First-principles data

At the HSE06 at r2SCAN's lattice level, a F–B defect pair (F(i)–B(Si)) in 4H-SiC (4H polytype, charge 0, Cs symmetry, local vibrational mode: the 3rd highest of 4, in a phonon gap) (remark: its lab check passed, but had no case like this; the structure may be metastable in r2SCAN) shows a harmonic frequency of 732 1/cm.